Calculated properties

gamma-Sr3WO6; DFT (r2SCAN); conduction-band effective mass 2.10 m₀
TeO2 (C2); DFT (r2SCAN); conduction-band effective mass 0.87 m₀
BaMn(PO4)F2 (P2_1/c); r2SCAN+U; conduction-band effective mass 24.00 m₀
K2Np3VO12 (C2/m); DFT (r2SCAN); conduction-band effective mass 2.70 m₀
KCuSc2S4 (Cmcm); DFT (r2SCAN); conduction-band effective mass 0.97 m₀
NdBiI6 (C2); r2SCAN+rVV10; conduction-band effective mass 1.10 m₀
C14H19BO4 (P2_1); r2SCAN+rVV10; conduction-band effective mass 6.30 m₀
2H-VS2 (P6_3/mmc); r2SCAN+rVV10; conduction-band effective mass 2.20 m₀
Sr2LaGa11O20 (Cm); DFT (r2SCAN); conduction-band effective mass 0.35 m₀
Na8As2Te (Immm); r2SCAN+rVV10; conduction-band effective mass 0.14 m₀
Cs3Ca2CdBr9 (P-3m1); r2SCAN+rVV10; conduction-band effective mass 0.55 m₀
CoC2O4·4H2O (P-1); r2SCAN+U+rVV10; conduction-band effective mass 5.10 m₀
AgPdF4 (P21/c); DFT (r2SCAN); conduction-band effective mass 2.30 m₀
AlCrS3 (Pnma); DFT (r2SCAN); conduction-band effective mass 2.10 m₀
C5H5Br5 (P2_1/c); r2SCAN+rVV10; conduction-band effective mass 3.40 m₀
C12H12ClFN2O3 (P-1); r2SCAN+rVV10; conduction-band effective mass 9.90 m₀
Dy3SbO3 (C2/m); DFT (r2SCAN); conduction-band effective mass 2.60 m₀
C10H12MnN6O2Se2 (P2_1/c); r2SCAN+rVV10; conduction-band effective mass 8.70 m₀
C6H4Br2O2S (Cc); r2SCAN+rVV10; conduction-band effective mass 1.60 m₀
La6Ga11NbO28 (C2); DFT (r2SCAN); conduction-band effective mass 5.40 m₀
MnPtF6 (R-3); r2SCAN+U; conduction-band effective mass 7.50 m₀
Cs2Ce2HfSe6 (C2/m); r2SCAN+rVV10; conduction-band effective mass 1.10 m₀
Na2ThGeS4 (P2/m); DFT (r2SCAN); conduction-band effective mass 1.10 m₀
MgGeF6 (P312); DFT (r2SCAN); conduction-band effective mass 0.63 m₀
KRhPbH6 (F-43m); DFT (r2SCAN); conduction-band effective mass 0.52 m₀
BiAl2Se4 (P4/nnc); r2SCAN+rVV10; conduction-band effective mass 1.80 m₀
Cs2MnRhS4 (C2/c); r2SCAN+rVV10; conduction-band effective mass 2.60 m₀
CaEu2I6 (P-31m); r2SCAN+rVV10; conduction-band effective mass 0.67 m₀
BaIr4S8 (C2/m); DFT (r2SCAN); conduction-band effective mass 2.00 m₀
ordered Rb2AgSb0.5P0.5 (Amm2); r2SCAN+rVV10; conduction-band effective mass 0.43 m₀
ScSbO4 (C2/c); DFT (r2SCAN); conduction-band effective mass 0.49 m₀
Fr2AgAs (Cmcm); r2SCAN+rVV10; conduction-band effective mass 0.27 m₀